First-principles data

CuZnF6 (P-31c, No. 163) was studied in r²SCAN (remark: metallic, and in good metals electrons carry most of the heat), where its B/G equals 1.55, its v_l equals 4.73 km s⁻¹, its speed of sound (transverse waves) equals 2.78 km s⁻¹, its mean acoustic wave velocity equals 3.08 km s⁻¹, its θ_D equals 411 K and its minimum lattice contribution to the thermal conductivity equals 1.1 W/(m K).
Within r²SCAN + spin-orbit coupling, Cs2In3Cl5 (C2/m, No. 12) is found to have a spin splitting ΔE_VB of 0.00 meV, a valence-band spin-splitting coefficient α of 0.00 eV Å, a conduction-electron spin splitting of 0.00 meV and a spin-splitting parameter α of the conduction band of 0.00 eV Å.